DFT results

formula	symmetry	method	calculated density [g cm⁻³]	energy above the lowest-energy combination of other phases [meV atom⁻¹]	cohesion energy [eV per atom]	DOS at the Fermi level [per eV per atom]
MnOs3Sc2	P63/mmc, hexagonal	r²SCAN	12.17	-21	6.37	0.77
VW3	Fm-3m, cubic	r²SCAN	16.44	-2	7.24	0.39